Crystal & Space group & Case & Method & Remark & Static k value \\
\hline
Hf3TiO8 & Immm & on the lattice of Hf3SiO8 & PBEsol & doubtful: two programs disagree under PBEsol & 39.9 \\
monoclinic Si$_{3}$CO$_{8}$ & No. 5 & - & PBEsol & - & 4.8 \\
monoclinic KGaGeSe$_{2}$S$_{2}$ & No. 5 & - & PBEsol & - & 8.5 \\
tetragonal HfTiN$_{2}$O & No. 107 & -1.6% equibiaxial strain in (110) & BLYP+U & - & 22.7 \\